DFT results

## La4MgTe8Y3 in R-3m
r²SCAN+rVV10 results
nearest-neighbour bond length d(Mg–Te): 2.98 Å
nearest-neighbour bond length d(Y–Te): 3.07 Å
nearest-neighbour bond length d(La–Te): 3.22 Å

## NOPa in Pnma
r2SCAN meta-GGA results
energy above hull (E_hull): 0.0 meV/atom
cohesive energy per atom: 7.69 eV/atom
calculated density: 10.99 g cm⁻³
formation enthalpy with spin-orbit coupling: -3.044 eV/atom